| crystal | theory | shortest bond from adsorbate O to surface Zr [Å] | shortest bond from adsorbate C to surface Si [Å] | longest O-C bond length within the adsorbate [Å] | O-H bond length within the adsorbate [Å] |
|---|---|---|---|---|---|
| COOH on the Si-terminated ZrSi2(021) surface (axes c < a < b) | rev-vdW-DF2 | 2.26 | 1.92 | 1.33 | 0.98 |